First-principles data

Calculations on the F–N complex (F(O)–N(i)) in m-hafnium(IV) oxide (defect charge +1, S = 1/2, O position (3 × Hf, d_avg = 2.08 Å), ~C1 point symmetry) with DD-PBE0 on HSE06 geometries (remark: this charge is never the stable one) yield a total spin population on the F atoms of 0.00 electrons, a total spin population on the Hf atoms of -0.01 electrons, a total spin population on the N atoms of 0.72 electrons and a total spin population on the O atoms of 0.29 electrons. Calculations on the F–Li complex (F(O)–Li(Zn)) in indium gallium zinc oxide (P2/m, no. 10) (host with Ga and Zn in rows, net charge +1, electron spin 1/2, O position whose 3 In and 1 Zn neighbours average 2.12 Å away, roughly Cs-symmetric) with r2SCAN on HSE06 geometries yield a total spin population on the F atoms of 0.00 electrons, a total spin population on the Ga atoms of -0.02 electrons, a total spin population on the In atoms of -0.01 electrons, a total spin population on the Li atoms of 0.00 electrons, a total spin population on the O atoms of 0.97 electrons and a total spin population on the Zn atoms of 0.05 electrons. With PBEsol on HSE06 geometries, we obtain for the F–P complex (F(O)–P(Si)) in quartz (silicon(IV) oxide) (P3221, no. 154) (+1 charge state, S = 1/2, symmetry close to C1) (remark: this charge is never the stable one) a total spin population on the F atoms of 0.00 electrons, a total spin population on the O atoms of 0.45 electrons, a total spin population on the P atoms of 0.53 electrons and a total spin population on the Si atoms of 0.01 electrons.